| compound | system | functional | remark | result |
|---|---|---|---|---|
| freestanding (112)-oriented tetragonal HfO₂ (P42/nmc) thin film with a thickness of 8 cation layers | clean slab, indexed to a 3.6 × 3.6 × 5.2 Å bulk cell | HSE06 on r2SCAN+rVV10 geometries | this method missed its lab check; it may have no barrier to the lower form; only metastable; the k-mesh can miss a band edge | ionization energy (IE) from the bulk VBM to the higher of the two faces' vacuum levels 6.92 eV; ionization energy from the bulk VBM at the surface with the lower vacuum level 6.89 eV |
| freestanding (110)-oriented tetragonal Hf₀.₅Zr₀.₅O₂ (P42/nmc) thin film with a thickness of 6 cation layers | 3.6 × 3.6 × 5.2 Å cell setting, Hf/Zr ordered in alternate layers, 2 excess O bound as peroxide per 26 Å² of each surface | HSE06 on r2SCAN+rVV10 geometries | this method missed its lab check; it may have no barrier to the lower form; only metastable; the k-mesh can miss a band edge | average bulk-referenced IP of the two surfaces 10.46 eV |
| c-ZrO₂ (111) slab in vacuum (Fm-3m, 5 cation layers) | at -1.5% biaxial strain, bare, held to its symmetry | one-shot HSE06 on r2SCAN+rVV10 orbitals and geometries | this method missed its lab check; keeps its phase only while its symmetry is held; the k-mesh can miss a band edge | average bulk-referenced IP of the two surfaces 8.03 eV |